CuFeO2 (C2/m) was studied in SevenNet-0 (machine-learned potential) (remark: doubtful), where its Debye temperature Θ_D from the average sound velocity equals 373.9 K.

Within rVV10, RuOCl2 (Immm) (at 6 GPa) is found to have a near-Fermi-level density of states (DOS, window half-width ≈ 0.2 eV) of 0.260 states/eV per atom and a mean Fermi velocity ⟨v_F⟩ of 6.829 10⁵ m/s.

Within PBEsol, PbGe4S2Te3 (Cm) is found to have a mass per unit volume of 6.381 g cm⁻³, a mean nearest-neighbor separation of 2.698 Å, a lattice parameter a of 7.266 Å, a lattice constant b of 4.074 Å, a c-axis length of 16.77 Å and an interaxial angle β in the conventional cell of 97.86 degrees.

Within HSE06+D3(BJ), Sn5SSe5Te4 (P3m1) (biaxially strained by -1% in the (0001) plane) is found to have a near-Fermi-level density of states (DOS, window half-width ≈ 0.4 eV) of 0.163 states/eV per atom.

CdHgZn2S4 (I-42m) (+1% [001] uniaxial strain) was studied in PET-MAD-S 1.6 (machine-learned potential), where its strain energy equals 0.292 meV atom⁻¹ and its uniaxial stress σ (positive in tension) equals 0.411 GPa.

Ba2TiSnO6 (Pmm2) was studied in HSE06, where its calculated band gap equals 3.75 eV.

Within r²SCAN+D3(BJ), SnH3Cl (Cmc21) (at 1 GPa) is found to have a m_h* (harmonic average over directions) of 1.348 m_e.

PbCdSe2 (P4/mmm) was studied in HSE06, where its calculated band gap equals 0.00 eV.